Relaxed structures from a DFT study of interstitial O at the perfect basal screw dislocation in AlN (P63mc)

They can include metastable forms and reference structures, such as a clean host or a free molecule. Learned potentials proposed many of the starting structures, and made any amorphous part.

The defect in the perfect supercell (Al288N288O, charge +1, net moment 1 μB), relaxed in r2SCAN:
577
Lattice="16.144 -14.9349 0 16.144 14.9349 0 0 0 12.4276" pbc="T T T"
N 14.356 -10.566 0.003
N 19.746 -10.535 0
Al 12.558 -9.971 0.001
Al 17.942 -9.967 0
N 12.561 -8.074 0.001
N 17.938 -8.071 0.002
N 23.316 -8.07 0
Al 8.975 -7.485 0
Al 14.353 -7.478 0.001
Al 19.732 -7.475 -0.001
N 8.976 -5.585 0
N 14.354 -5.581 0.001
N 19.729 -5.578 0
N 25.106 -5.586 -0.001
Al 7.184 -4.998 0
Al 12.56 -4.992 0
Al 17.937 -4.987 0
Al 23.313 -4.991 -0.001
N 7.183 -3.097 0
N 12.561 -3.093 0
N 17.936 -3.089 0
N 23.31 -3.092 -0.001
Al 8.98 -2.508 0
Al 14.354 -2.501 0
Al 19.729 -2.5 0
N 8.984 -0.608 0
N 14.355 -0.602 0
N 19.73 -0.6 0
Al 12.563 -0.015 0
Al 17.938 -0.011 0.001
Al 23.31 -0.015 -0.001
N 12.56 1.885 0
N 17.939 1.89 0.001
N 23.318 1.885 0
N 28.7 1.877 0.001
Al 8.978 2.473 -0.001
Al 14.352 2.474 0.001
Al 19.732 2.477 0
Al 25.11 2.474 -0.001
N 8.97 4.372 -0.001
N 14.35 4.376 0.001
N 19.733 4.379 0
N 25.117 4.372 0
Al 7.179 4.967 -0.001
Al 12.552 4.953 -0.001
Al 17.939 4.965 0.001
Al 23.323 4.962 0
N 17.938 6.873 0.002
N 23.325 6.862 0
Al 19.742 7.441 -0.001
Al 8.965 7.45 -0.001
N 19.744 9.343 -0.001
N 15.257 -13.088 1.554
Al 17.064 -12.475 1.554
N 11.663 -10.565 1.554
N 17.045 -10.577 1.554
Al 15.254 -9.967 1.554
Al 20.643 -9.947 1.554
N 9.871 -8.074 1.554
N 15.251 -8.073 1.554
N 20.631 -8.058 1.554
Al 11.664 -7.482 1.554
Al 17.043 -7.475 1.554
Al 22.424 -7.474 1.554
N 6.285 -5.584 1.554
N 11.665 -5.584 1.554
N 17.042 -5.579 1.554
N 22.419 -5.578 1.554
Al 9.873 -4.995 1.554
Al 15.249 -4.988 1.554
Al 20.625 -4.989 1.554
Al 25.997 -5 1.554
N 4.491 -3.092 1.554
N 9.872 -3.096 1.554
N 15.249 -3.09 1.554
N 20.624 -3.09 1.554
N 25.992 -3.099 1.554
Al 6.294 -2.508 1.554
Al 11.666 -2.505 1.554
Al 17.041 -2.499 1.554
Al 22.416 -2.503 1.554
Al 27.78 -2.52 1.554
N 6.304 -0.607 1.554
N 11.668 -0.605 1.554
N 17.043 -0.6 1.554
N 22.418 -0.603 1.554
N 27.782 -0.613 1.554
O 1.472 -0.201 1.554
Al 4.528 -0.009 1.554
Al 9.877 -0.018 1.554
Al 15.25 -0.012 1.554
Al 20.625 -0.012 1.554
Al 25.987 -0.018 1.554
Al 31.103 0.003 1.553
N 4.493 1.891 1.554
N 9.869 1.882 1.554
N 15.249 1.889 1.554
N 20.628 1.889 1.554
N 26.007 1.881 1.554
Al 6.296 2.479 1.554
Al 11.663 2.47 1.554
Al 17.042 2.477 1.554
Al 22.422 2.474 1.554
Al 27.797 2.474 1.554
N 6.284 4.376 1.554
N 11.657 4.368 1.554
N 17.042 4.381 1.554
N 22.426 4.374 1.554
Al 9.865 4.96 1.554
Al 15.247 4.962 1.554
Al 20.633 4.96 1.554
Al 26.012 4.963 1.554
N 9.858 6.858 1.554
N 15.244 6.871 1.554
N 20.635 6.86 1.554
Al 11.651 7.44 1.554
Al 22.43 7.449 1.554
Al 17.039 7.452 1.554
N 11.648 9.34 1.554
N 17.03 9.383 1.554
Al 15.179 9.851 1.554
Al 20.639 9.936 1.554
N 15.14 11.724 1.554
Al 16.968 12.072 1.554
N 16.517 13.902 1.553
N 17.976 -12.988 3.146
Al 14.348 -12.455 3.116
N 14.356 -10.566 3.105
N 19.746 -10.535 3.107
Al 12.558 -9.971 3.106
Al 17.942 -9.967 3.108
N 12.561 -8.074 3.107
N 17.938 -8.071 3.106
N 23.316 -8.07 3.108
Al 8.975 -7.485 3.107
Al 14.353 -7.478 3.106
Al 19.732 -7.475 3.109
N 8.976 -5.585 3.107
N 14.354 -5.581 3.106
N 19.729 -5.578 3.108
N 25.106 -5.586 3.108
Al 7.184 -4.998 3.108
Al 12.56 -4.992 3.107
Al 17.937 -4.987 3.107
Al 23.313 -4.991 3.108
N 7.183 -3.097 3.108
N 12.561 -3.093 3.107
N 17.936 -3.089 3.107
N 23.31 -3.092 3.108
N 28.666 -3.112 3.114
Al 3.603 -2.513 3.109
Al 8.98 -2.508 3.108
Al 14.354 -2.501 3.107
Al 19.729 -2.5 3.107
Al 25.1 -2.508 3.11
N 3.669 -0.606 3.141
N 8.984 -0.608 3.108
N 14.355 -0.602 3.107
N 19.73 -0.6 3.107
N 25.103 -0.607 3.11
N 30.413 -0.631 3.146
Al 7.198 -0.017 3.11
Al 12.563 -0.015 3.108
Al 17.938 -0.011 3.107
Al 23.31 -0.015 3.108
Al 28.631 -0.021 3.132
N 7.182 1.883 3.109
N 12.56 1.885 3.108
N 17.939 1.89 3.107
N 23.318 1.885 3.108
N 28.7 1.877 3.107
Al 3.632 2.52 3.115
Al 8.978 2.473 3.108
Al 14.352 2.474 3.107
Al 19.732 2.477 3.107
Al 25.11 2.474 3.108
N 8.97 4.372 3.108
N 14.35 4.376 3.107
N 19.733 4.379 3.108
N 25.117 4.372 3.107
Al 7.179 4.967 3.108
Al 12.552 4.953 3.108
Al 17.939 4.965 3.107
Al 23.323 4.962 3.107
N 12.545 6.851 3.109
N 17.938 6.873 3.106
N 23.325 6.862 3.107
Al 14.337 7.425 3.12
Al 19.742 7.441 3.108
Al 8.965 7.45 3.108
N 14.325 9.318 3.129
N 19.744 9.343 3.108
Al 12.533 9.922 3.113
Al 17.955 9.898 3.133
N 17.949 11.811 3.113
Al 14.308 12.39 3.114
Al 1.98 0.106 3.289
N 0.911 -0.599 4.632
N 15.255 -13.054 4.658
Al 17.039 -12.427 4.683
N 11.664 -10.564 4.66
N 17.041 -10.544 4.667
Al 15.246 -9.961 4.663
Al 20.637 -9.956 4.667
N 9.871 -8.074 4.66
N 15.247 -8.068 4.66
N 20.628 -8.063 4.664
Al 11.664 -7.483 4.661
Al 17.042 -7.477 4.66
Al 22.422 -7.477 4.662
N 6.286 -5.585 4.662
N 11.665 -5.585 4.66
N 17.042 -5.58 4.66
N 22.418 -5.58 4.661
Al 9.873 -4.996 4.661
Al 15.249 -4.99 4.66
Al 20.625 -4.988 4.661
Al 25.997 -4.999 4.664
N 4.493 -3.099 4.663
N 9.872 -3.097 4.661
N 15.249 -3.091 4.66
N 20.624 -3.09 4.661
N 25.993 -3.099 4.665
Al 6.294 -2.513 4.664
Al 11.666 -2.505 4.661
Al 17.041 -2.5 4.66
Al 22.416 -2.502 4.662
Al 27.781 -2.516 4.669
N 6.316 -0.612 4.672
N 11.668 -0.606 4.661
N 17.042 -0.6 4.66
N 22.418 -0.602 4.662
N 27.774 -0.614 4.68
Al 4.549 -0.012 4.693
Al 9.878 -0.018 4.662
Al 15.25 -0.013 4.66
Al 20.625 -0.012 4.661
Al 25.986 -0.017 4.67
Al 31.382 -0.016 4.655
N 4.502 1.887 4.668
N 9.87 1.882 4.662
N 15.249 1.888 4.66
N 20.628 1.888 4.66
N 26.008 1.883 4.661
Al 6.298 2.481 4.666
Al 11.664 2.471 4.662
Al 17.043 2.475 4.66
Al 22.422 2.475 4.661
Al 27.8 2.475 4.664
N 6.282 4.377 4.662
N 11.659 4.37 4.663
N 17.044 4.377 4.66
N 22.426 4.375 4.661
Al 9.866 4.96 4.662
Al 15.248 4.955 4.664
Al 20.632 4.961 4.662
Al 26.012 4.962 4.661
N 9.86 6.859 4.662
N 15.247 6.853 4.666
N 20.633 6.862 4.663
Al 11.652 7.444 4.664
Al 17.038 7.439 4.667
Al 22.429 7.448 4.662
N 11.646 9.343 4.668
N 17.036 9.342 4.669
Al 15.24 9.925 4.663
Al 20.64 9.934 4.665
N 15.247 11.836 4.653
Al 17.041 12.42 4.651
N 17.942 -13.055 6.217
Al 14.349 -12.462 6.216
N 14.354 -10.565 6.213
N 19.733 -10.558 6.214
Al 12.559 -9.972 6.215
Al 17.942 -9.957 6.219
N 12.561 -8.074 6.214
N 17.939 -8.064 6.216
N 23.316 -8.071 6.215
Al 8.975 -7.485 6.214
Al 14.352 -7.478 6.215
Al 19.732 -7.472 6.216
N 8.976 -5.586 6.215
N 14.354 -5.582 6.214
N 19.729 -5.577 6.215
N 25.105 -5.585 6.217
Al 7.184 -4.999 6.216
Al 12.561 -4.993 6.214
Al 17.936 -4.987 6.214
Al 23.312 -4.992 6.216
N 7.184 -3.099 6.217
N 12.561 -3.094 6.214
N 17.936 -3.089 6.214
N 23.31 -3.093 6.216
N 28.697 -3.099 6.214
Al 3.595 -2.51 6.214
Al 8.98 -2.509 6.216
Al 14.354 -2.502 6.214
Al 19.728 -2.5 6.214
Al 25.101 -2.507 6.218
N 3.594 -0.604 6.214
N 8.986 -0.609 6.218
N 14.356 -0.603 6.213
N 19.729 -0.6 6.214
N 25.101 -0.607 6.22
N 30.499 -0.61 6.211
Al 1.8 -0.017 6.232
Al 7.201 -0.016 6.223
Al 12.564 -0.016 6.214
Al 17.937 -0.012 6.214
Al 23.31 -0.014 6.217
Al 28.695 -0.022 6.216
N 7.185 1.883 6.218
N 12.56 1.883 6.214
N 17.939 1.888 6.214
N 23.319 1.886 6.215
N 28.703 1.878 6.213
Al 3.596 2.48 6.217
Al 8.979 2.474 6.216
Al 14.353 2.472 6.215
Al 19.732 2.475 6.214
Al 25.111 2.474 6.216
N 8.97 4.372 6.216
N 14.35 4.372 6.216
N 19.734 4.375 6.215
N 25.117 4.372 6.214
Al 7.179 4.966 6.216
Al 12.557 4.959 6.215
Al 17.941 4.96 6.216
Al 23.323 4.962 6.215
N 12.554 6.859 6.215
N 17.941 6.862 6.216
N 23.325 6.862 6.215
Al 14.347 7.446 6.217
Al 19.735 7.449 6.215
Al 8.965 7.451 6.216
N 14.346 9.348 6.216
N 19.732 9.352 6.214
Al 12.549 9.933 6.215
Al 17.939 9.937 6.217
N 17.937 11.845 6.208
Al 14.345 12.422 6.214
N 15.251 -13.054 7.768
Al 17.043 -12.456 7.768
N 11.664 -10.566 7.768
N 17.044 -10.561 7.768
Al 15.249 -9.969 7.768
Al 20.632 -9.966 7.768
N 9.872 -8.075 7.768
N 15.249 -8.072 7.768
N 20.627 -8.069 7.768
Al 11.664 -7.483 7.768
Al 17.041 -7.473 7.768
Al 22.42 -7.479 7.768
N 6.282 -5.585 7.768
N 11.666 -5.585 7.768
N 17.041 -5.577 7.768
N 22.416 -5.581 7.768
Al 9.873 -4.997 7.768
Al 15.248 -4.988 7.768
Al 20.625 -4.987 7.768
Al 26.003 -4.997 7.768
N 4.488 -3.095 7.768
N 9.874 -3.098 7.768
N 15.248 -3.091 7.768
N 20.623 -3.089 7.768
N 26.005 -3.096 7.768
Al 6.288 -2.51 7.768
Al 11.667 -2.506 7.768
Al 17.041 -2.5 7.768
Al 22.414 -2.502 7.768
Al 27.797 -2.511 7.768
N 0.894 -0.613 7.768
N 6.287 -0.607 7.768
N 11.671 -0.607 7.768
N 17.043 -0.601 7.768
N 22.415 -0.603 7.768
N 27.802 -0.61 7.768
Al 4.498 -0.015 7.768
Al 9.883 -0.017 7.768
Al 15.25 -0.014 7.768
Al 20.623 -0.012 7.768
Al 26.004 -0.018 7.768
Al 31.386 -0.018 7.768
N 4.491 1.883 7.768
N 9.873 1.883 7.768
N 15.25 1.885 7.768
N 20.628 1.887 7.768
N 26.012 1.881 7.768
Al 6.287 2.476 7.768
Al 11.666 2.472 7.768
Al 17.042 2.474 7.768
Al 22.421 2.475 7.768
Al 27.803 2.47 7.768
N 6.279 4.374 7.768
N 11.66 4.372 7.768
N 17.042 4.375 7.768
N 22.425 4.375 7.768
Al 9.868 4.962 7.768
Al 15.248 4.96 7.768
Al 20.632 4.962 7.768
Al 26.013 4.962 7.768
N 9.863 6.861 7.768
N 15.248 6.862 7.768
N 20.632 6.864 7.768
Al 11.656 7.448 7.768
Al 17.042 7.449 7.768
Al 22.427 7.449 7.768
N 11.654 9.349 7.768
N 17.04 9.354 7.768
Al 15.243 9.934 7.768
Al 20.634 9.937 7.768
N 15.245 11.837 7.768
Al 17.038 12.418 7.768
N 17.942 -13.055 9.318
Al 14.349 -12.462 9.319
N 14.354 -10.565 9.322
N 19.733 -10.558 9.322
Al 12.559 -9.972 9.32
Al 17.942 -9.957 9.317
N 12.561 -8.074 9.321
N 17.939 -8.064 9.32
N 23.316 -8.071 9.32
Al 8.975 -7.485 9.321
Al 14.352 -7.478 9.32
Al 19.732 -7.472 9.319
N 8.976 -5.586 9.321
N 14.354 -5.581 9.321
N 19.729 -5.577 9.32
N 25.105 -5.585 9.318
Al 7.184 -4.999 9.319
Al 12.561 -4.993 9.321
Al 17.936 -4.987 9.321
Al 23.312 -4.992 9.319
N 7.184 -3.099 9.318
N 12.561 -3.094 9.321
N 17.936 -3.089 9.321
N 23.31 -3.093 9.319
N 28.697 -3.099 9.321
Al 3.595 -2.51 9.321
Al 8.98 -2.509 9.319
Al 14.354 -2.502 9.322
Al 19.728 -2.5 9.321
Al 25.101 -2.507 9.318
N 3.594 -0.604 9.321
N 8.986 -0.609 9.317
N 14.356 -0.603 9.322
N 19.729 -0.6 9.321
N 25.101 -0.607 9.315
N 30.499 -0.61 9.324
Al 1.8 -0.017 9.303
Al 7.201 -0.016 9.312
Al 12.564 -0.016 9.321
Al 17.937 -0.012 9.321
Al 23.31 -0.014 9.318
Al 28.695 -0.022 9.319
N 7.185 1.883 9.317
N 12.56 1.883 9.321
N 17.939 1.888 9.321
N 23.319 1.886 9.32
N 28.703 1.878 9.322
Al 3.596 2.48 9.318
Al 8.979 2.474 9.319
Al 14.353 2.472 9.32
Al 19.732 2.475 9.321
Al 25.111 2.474 9.319
N 8.97 4.372 9.32
N 14.35 4.372 9.319
N 19.734 4.375 9.32
N 25.117 4.372 9.321
Al 7.179 4.966 9.319
Al 12.557 4.959 9.32
Al 17.941 4.96 9.319
Al 23.323 4.962 9.321
N 12.554 6.859 9.32
N 17.941 6.862 9.319
N 23.325 6.862 9.32
Al 14.347 7.446 9.319
Al 19.735 7.449 9.32
Al 8.965 7.451 9.319
N 14.346 9.348 9.319
N 19.732 9.352 9.321
Al 12.549 9.933 9.32
Al 17.939 9.937 9.318
N 17.937 11.845 9.327
Al 14.345 12.422 9.322
Al 4.549 -0.012 10.842
N 15.255 -13.054 10.877
Al 17.039 -12.426 10.852
N 11.664 -10.564 10.875
N 17.041 -10.543 10.868
Al 15.246 -9.961 10.873
Al 20.637 -9.956 10.868
N 9.871 -8.074 10.875
N 15.247 -8.068 10.875
N 20.628 -8.063 10.871
Al 11.664 -7.483 10.874
Al 17.042 -7.477 10.875
Al 22.422 -7.477 10.873
N 6.286 -5.585 10.873
N 11.665 -5.585 10.875
N 17.042 -5.58 10.875
N 22.418 -5.58 10.874
Al 9.873 -4.996 10.874
Al 15.249 -4.99 10.875
Al 20.625 -4.988 10.874
Al 25.997 -4.999 10.871
N 4.493 -3.099 10.873
N 9.872 -3.097 10.874
N 15.249 -3.091 10.875
N 20.624 -3.09 10.874
N 25.993 -3.099 10.87
Al 6.294 -2.513 10.872
Al 11.666 -2.505 10.874
Al 17.041 -2.5 10.875
Al 22.416 -2.502 10.873
Al 27.781 -2.516 10.866
N 0.911 -0.599 10.903
N 6.316 -0.612 10.863
N 11.668 -0.606 10.874
N 17.042 -0.6 10.875
N 22.418 -0.602 10.873
N 27.774 -0.614 10.855
Al 9.878 -0.018 10.873
Al 15.25 -0.013 10.875
Al 20.625 -0.012 10.874
Al 25.986 -0.017 10.866
Al 31.382 -0.016 10.88
N 4.502 1.887 10.867
N 9.87 1.882 10.873
N 15.249 1.888 10.875
N 20.628 1.888 10.875
N 26.008 1.883 10.874
Al 6.298 2.481 10.869
Al 11.664 2.471 10.873
Al 17.043 2.475 10.875
Al 22.422 2.475 10.874
Al 27.8 2.475 10.871
N 6.282 4.377 10.873
N 11.659 4.37 10.872
N 17.044 4.377 10.875
N 22.426 4.375 10.874
Al 9.866 4.96 10.873
Al 15.248 4.955 10.871
Al 20.632 4.961 10.873
Al 26.012 4.962 10.874
N 9.86 6.859 10.873
N 15.247 6.854 10.869
N 20.633 6.862 10.872
Al 11.652 7.444 10.871
Al 17.038 7.439 10.868
Al 22.429 7.448 10.873
N 11.646 9.343 10.867
N 17.036 9.342 10.867
Al 15.24 9.925 10.872
Al 20.64 9.934 10.87
N 15.246 11.836 10.882
Al 17.041 12.42 10.885
Al 1.98 0.106 12.246
N 17.976 -12.988 12.389
Al 14.348 -12.455 12.419
N 28.666 -3.112 12.421
Al 3.603 -2.513 12.426
Al 25.1 -2.508 12.425
N 3.669 -0.606 12.394
N 25.103 -0.607 12.425
N 30.413 -0.631 12.388
Al 7.198 -0.017 12.425
Al 28.631 -0.021 12.403
N 7.182 1.883 12.426
Al 3.632 2.52 12.42
N 12.545 6.851 12.426
Al 14.337 7.425 12.415
N 14.325 9.318 12.406
Al 12.533 9.922 12.422
Al 17.955 9.898 12.402
N 17.949 11.811 12.422
Al 14.308 12.39 12.421
